Calculated properties

Task: estimate the DFT (LDA) result for a neutral Ag interstitial in NiAuAgIn2 in P3m1 (30-atom cell, from the pure elements) (remark: doubtful: it includes the strain energy of another functional's geometry).
Answer: formation energy 0.24 eV

Task: estimate the DFT-r2SCAN result for a neutral Zr vacancy (next to 4 Ge and 2 Si) in Zr3GeSi in C2/m, monoclinic (pure-element reservoirs, 30-atom supercell).
Answer: formation energy 4.00 eV

Q: What does DFT-HSE06 give for a neutral Pt vacancy in Ru2PtGa3 in P4/mmm, tetragonal (pure-element reservoirs, 24-atom supercell) (remark: doubtful: it includes the strain energy of another functional's geometry)?
A: The formation energy is 1.55 eV.

Q: What does DFT-PBEsol give for a neutral Se vacancy (site 2 of 2) in Hf5S8Se2 in P3m1, trigonal (pure-element reservoirs, 45-atom supercell) (remark: doubtful: it includes the strain energy of another functional's geometry)?
A: The formation energy is 3.33 eV.

Task: estimate the r2SCAN+rVV10 result for a neutral Cs interstitial in CsKIn2Pb2 in P4mm (24-atom cell, from the pure elements) (remark: doubtful).
Answer: formation energy 0.67 eV

Task: estimate the DFT-r2SCAN result for a neutral Ti vacancy (site 1 of 2) in Ti3Ta2NbRu6 in I4/mmm, tetragonal (pure-element reservoirs, 24-atom supercell).
Answer: formation energy 1.83 eV

Q: What does DFT-PBEsol give for a neutral Pd vacancy in Ca2Pd3Ga in R-3m, rhombohedral (pure-element reservoirs, 24-atom supercell)?
A: The formation energy is 2.11 eV.

Task: estimate the r2SCAN+D3(BJ) result for a neutral Pt vacancy (next to 5 S and 1 Se) in Pt2S3Se in Pm, monoclinic (pure-element reservoirs, 24-atom supercell) (remark: doubtful: the cell, or its vacuum, may be too small for this result).
Answer: formation energy 3.95 eV

Q: What does r2SCAN+rVV10 give for a neutral N vacancy (site 5 of 5) in Hf3Zr3CN5 in Pmm2 (24-atom cell, from the pure elements) (remark: doubtful: it includes the strain energy of another functional's geometry)?
A: The formation energy is 3.82 eV.

Task: estimate the DFT-r2SCAN result for a neutral Zn antisite on the Te site (site 6 of 7) in HgZn6Te7 in P1, triclinic (pure-element reservoirs, 28-atom supercell).
Answer: formation energy 3.71 eV

Task: estimate the DFT-PBEsol result for a neutral Sn antisite on the Ca site (5-fold site) in Ca2SnS4 in Ama2, orthorhombic (pure-element reservoirs, 28-atom supercell).
Answer: formation energy 3.55 eV

Q: What does DFT-PBEsol give for a neutral H interstitial defect in Mg2Ru2P in C2/m, monoclinic (pure-element reservoirs, 30-atom supercell)?
A: The formation energy is 0.27 eV.

Task: estimate the MACE-MPA-0 (machine-learned potential) result for a neutral Ni antisite on the Pd site in MnPdNi4 in F-43m, cubic (pure-element reservoirs, 24-atom supercell).
Answer: formation energy 0.64 eV

Task: estimate the SevenNet-0 (machine-learned potential) result for the neutral I self-interstitial in Li2TlI3 in P-4m2, tetragonal (pure-element reservoirs, 48-atom supercell).
Answer: formation energy 0.39 eV

Q: What does PET-OMat-S (machine-learned potential) give for a neutral Sc vacancy (site 2 of 4) in YScN2 in Pmm2, orthorhombic (pure-element reservoirs, 32-atom supercell)?
A: The formation energy is 8.56 eV.

Task: estimate the DFT-PBEsol result for a neutral Ta vacancy (next to 12 Cr, 3 Ga and 1 Ta) in Ta3Cr8Ga in P3m1 (36-atom cell, from the pure elements).
Answer: formation energy 5.10 eV